Simulation summary

Crystal & Functional & Remark & Result \\
\hline
P42/mnm GeO2(110) on R-3m B6As(10-11) & r2SCAN+rVV10 with HSE06 band edges & - & valence offset (film less substrate) -1.59 eV; conduction offset (film less substrate) -1.23 eV \\
Cmc2$_{1}$ Rb$_{2}$Se$_{3}$(010) on a Fm-3m sodium chloride (100) substrate & r2SCAN+rVV10 & - & work of separation 0.295 J/m²; shortest distance across 3.11 Å; interface dipole -0.820 eV \\
nickel ditelluride/tungsten diselenide monolayer contact & r2SCAN+rVV10 with HSE06 band edges & this method failed a lab check: a barrier's change between two contacts, against spectra & electron barrier 1.06 eV; hole barrier 0.685 eV \\
P-3m1 Sc2C(0001) on F-43m AlSb(111)B & r2SCAN+rVV10 & - & shortest distance across 2.86 Å; interface dipole -0.943 eV \\
K(110) on HfO2(101) (tetragonal zirconia structure) & r2SCAN+rVV10 & - & spacing 2.38 Å \\
Pm-3m ScPd$_{3}$(100) on a F-43m boron nitride (100) substrate & r2SCAN+rVV10 & - & shortest distance across 2.03 Å; interface dipole -3.00 eV \\
I4/mmm indium(110) on an I4/mmm diplatinum silicide (101) substrate, coincidence cell 3 & r2SCAN+rVV10 & - & work of separation 2.19 J/m²; shortest distance across 2.69 Å; contact potential -0.853 eV \\
P-4m2 InGaP$_{2}$(100) [zincblende (110)] on a C2/c zirconium molybdate (001) substrate & r2SCAN+rVV10 & - & work of separation 0.618 J/m²; shortest distance across 1.97 Å; interface dipole 0.0797 eV \\